Computed values

Task: estimate the r²SCAN+rVV10 result for (cyclopentadienyl)tris(dimethylamido)hafnium adsorbed on a full inhibitor layer of butylphosphonic acid (bound by BuPO3H2 + OH* → PC4H10O3* + H2O; 3.4 per nm²), less one molecule per cell, on amorphous SiO2 with 4.1 OH per nm² (1.45 nm² cell) (remark: not checked against measurements; one patch of a glass that a learned potential made; the slab has a lower form).
Answer: molecular adsorption energy (negative if bound) -1.03 eV